With MACE-MPA-0 (machine-learned potential), we obtain for YSc5AlN7 in R3m, No. 160 (-2% uniaxial strain along [1-100]) an energy relative to the unstrained structure of 5.026 meV atom⁻¹ and a uniaxial stress (tension positive) of -7.074 GPa.
Calculations on La3FeBi in R3m, No. 160 (+2% biaxial strain in the (0001) plane, other dimensions held) with MACE-MPA-0 (machine-learned potential) yield an energy relative to the unstrained structure of 8.515 meV atom⁻¹ and an average in-plane stress (tensile positive) of 2.195 GPa.
With r2SCAN+rVV10, we obtain for WMo2STe3Se2 in Cm, No. 8 (-3% biaxial strain in the (001) plane) an energy relative to the unstrained structure of 25.88 meV atom⁻¹ and an average in-plane stress (tensile positive) of -6.185 GPa.
With MACE-MPA-0 (machine-learned potential), we obtain for β-tungsten diphosphide (+2.25% shear strain between [010] and [100]) an energy relative to the unstrained structure of 2.544 meV atom⁻¹ and a tangential stress of 2.482 GPa.
Calculations on Ga5AlP4As2 in P3m1, No. 156 (-1% uniaxial strain along [11-20]) with DFT (LDA) yield an energy relative to the unstrained structure of 0.824 meV atom⁻¹ and a uniaxial stress (tension positive) of -1.287 GPa.
With r2SCAN+rVV10, we obtain for In2Ga4NP4As in P1, No. 1 (-0.5% biaxial strain in the (100) plane) an energy relative to the unstrained structure of 0.508 meV atom⁻¹ and an average in-plane stress (tensile positive) of -0.806 GPa.
Calculations on Ba2ScBiO6 in R-3 (+2% biaxial strain in the (0001) plane) with hybrid DFT (HSE06) (remark: doubtful) yield an energy relative to the unstrained structure of 10.07 meV atom⁻¹ and an average in-plane stress (tensile positive) of 5.387 GPa.
Calculations on Na3AuO in Pm-3m, No. 221 (+3% biaxial strain in the (001) plane, other dimensions held) with WC yield an energy relative to the unstrained structure of 10.03 meV atom⁻¹ and an average in-plane stress (tensile positive) of 2.607 GPa.
With SG4, we obtain for In2Ga2As3Sb in P3m1, No. 156 (+1.6% uniaxial strain along [1-100]) an energy relative to the unstrained structure of 1.464 meV atom⁻¹ and a uniaxial stress (tension positive) of 1.110 GPa.
Calculations on TaRu5Si4 in P4/mmm, No. 123 (-0.75% biaxial strain in the (110) plane) with DFT (PBEsol) (remark: doubtful) yield an energy relative to the unstrained structure of 1.965 meV atom⁻¹.
Calculations on silver tetrachloroaurate in C2/c, No. 15 (+2% biaxial strain in the (001) plane) with PET-OMAD-S+D3(BJ) (machine-learned potential) yield an energy relative to the unstrained structure of 1.120 meV atom⁻¹ and an average in-plane stress (tensile positive) of 0.381 GPa.
Calculations on ordered Mg0.5Zn0.5O in P-3m1, No. 164 (-0.5% uniaxial strain along [0001]) with DFT (r2SCAN) yield an energy relative to the unstrained structure of 0.238 meV atom⁻¹ and a uniaxial stress (tension positive) of -1.506 GPa.
With Buckingham (force field), we obtain for anatase (titanium dioxide) (+1.5% uniaxial strain along [110]) an energy relative to the unstrained structure of 1.267 meV atom⁻¹ and a uniaxial stress (tension positive) of 2.408 GPa.
With PET-OMat-S (machine-learned potential), we obtain for AgMnO2 in C2/m, No. 12 (+1% biaxial strain in the (100) plane) (remark: not the ground state) an energy relative to the unstrained structure of 1.625 meV atom⁻¹ and an average in-plane stress (tensile positive) of 2.022 GPa.
Calculations on tetragonal lead titanate (-1.2% uniaxial strain along [100]) with MS-B86bl yield an energy relative to the unstrained structure of 0.680 meV atom⁻¹ and a uniaxial stress (tension positive) of -1.403 GPa.
With LDA+U, we obtain for Cu2ZnSiSe2Te2 in Fmm2, No. 42 (+2% uniaxial strain along [001], other dimensions held) an energy relative to the unstrained structure of 2.509 meV atom⁻¹ and a uniaxial stress (tension positive) of 1.806 GPa.
With Tersoff (force field), we obtain for 4H-germanium in P63/mmc, No. 194 (+3.6% biaxial strain in the (11-20) plane) an energy relative to the unstrained structure of 29.51 meV atom⁻¹ and an average in-plane stress (tensile positive) of 5.435 GPa.
Calculations on Cs2HfCl4Br2 in C2/m, No. 12 (+3% biaxial strain in the (100) plane, other dimensions held) with optB88-vdW yield an energy relative to the unstrained structure of 6.356 meV atom⁻¹ and an average in-plane stress (tensile positive) of 0.953 GPa.
Calculations on Pt3RhCu2Al6 in I4mm, No. 107 (+2% biaxial strain in the (001) plane) with DFT (r2SCAN) (remark: doubtful) yield an energy relative to the unstrained structure of 6.516 meV atom⁻¹.
Calculations on n = 3 Ruddlesden–Popper Sr4Ti3O10 (+1% biaxial strain in the (001) plane) with DFT (PBEsol) yield an energy relative to the unstrained structure of 2.485 meV atom⁻¹ and an average in-plane stress (tensile positive) of 3.133 GPa.
With DFT (PBEsol), we obtain for ordered AlP0.75As0.25 in Amm2, No. 38 (-4.5% biaxial strain in the (010) plane, other dimensions held) an energy relative to the unstrained structure of 58.05 meV atom⁻¹ and an average in-plane stress (tensile positive) of -10.58 GPa.
Calculations on Sc4SbTe4 in C2/m (-3% uniaxial strain along [001], other dimensions held) with PET-MAD-S 1.6 (machine-learned potential) yield an energy relative to the unstrained structure of 6.710 meV atom⁻¹ and a uniaxial stress (tension positive) of -2.608 GPa.
Calculations on Sc2InGaO6 in P-3m1, No. 164 (-3% uniaxial strain along [0001]) with SG4 yield an energy relative to the unstrained structure of 8.218 meV atom⁻¹ and a uniaxial stress (tension positive) of -6.886 GPa.
With PET-MAD-S 1.6 (machine-learned potential), we obtain for NaYSeTe in I212121, No. 24 (-0.8% biaxial strain in the (001) plane) an energy relative to the unstrained structure of 0.803 meV atom⁻¹ and an average in-plane stress (tensile positive) of -0.471 GPa.